Calculated properties

When AlRu3Sc4 (R-3m) is calculated with DFT-r2SCAN, the elastic modulus c11 is 195 GPa, the elastic modulus c12 is 109 GPa, the elastic modulus c13 is 92.9 GPa, the elastic modulus c33 is 214 GPa, the elastic modulus c44 is 60.1 GPa and the elastic modulus c14 is -9.0 GPa.